transition-state theory on r²SCAN+rVV10 predicts that bis(ethylcyclopentadienyl)ruthenium adsorbed on a full inhibitor layer of aniline (bound by aniline → C6H6N* + ½ H2; 2.0 per nm²) on bare Co(0001) surface (1.47 nm² cell) (remark: not checked against measurements; the inhibitors move aside, over an unknown barrier; with estimated vibrations) has an activation energy of non-dissociative desorption at 250 °C (Arrhenius) of 0.76 eV, a log10 A (s⁻¹), molecular desorption, 250 °C of 18.2, a lg(k$_{des}$/s⁻¹), molecular desorption, T = 150 °C of 9.2, a lg(k$_{des}$/s⁻¹), molecular desorption, T = 250 °C of 10.9 and a lg(k$_{des}$/s⁻¹), molecular desorption, T = 350 °C of 12.1. optB88-vdW//rev-vdW-DF2 predicts that the 1:1 reaction of gaseous Mo(CO)6 and Si2H6 yielding solid MoSi2 plus 6 CO and 3 H2 in the gas phase (remark: this method missed its lab check, putting depositions too far uphill) has an electronic energy of reaction of 3.56 eV, a free energy of reaction, ΔG$_r$, at 200 °C and a partial pressure of 1 bar for each gas of -1.15 eV, a free energy of reaction, ΔG$_r$, at 300 °C and a partial pressure of 1 bar for each gas of -2.03 eV and a free energy of reaction, ΔG$_r$, at 400 °C and a partial pressure of 1 bar for each gas of -2.92 eV. HSE06 ΔSCF on r²SCAN geometries predicts that a Si substitutional on Ga adjacent to a native O interstitial (Si$_{Ga}$–O$_{i}$) in InGaZnO$_4$ (space group P2/m, monoclinic) (Ga and Zn ordered in rows, charge -1, on the O site with 2 Ga at 1.89 to 1.90 Å and 2 Zn at 1.99 to 2.34 Å, atom: O with 1 Si at 1.70 Å, 1 Ga at 1.84 Å and 1 Zn at 2.03 Å, part of the defect) (remark: such values missed their lab check) has a ΔE$_B$(O 1s) relative to the perfect-crystal O site average of -1.15 eV. a collision-limit estimate on r²SCAN-D4//PBE0-D3(BJ) predicts that the gas-phase reaction SiH2(CO) → SiH2 + CO (remark: not checked against measurements) has a maximum possible log10 k∞ at 200 °C, k∞ in s⁻¹ of 0.3, a maximum possible log10 k∞ at 300 °C, k∞ in s⁻¹ of 3.1 and a maximum possible log10 k∞ at 400 °C, k∞ in s⁻¹ of 5.1.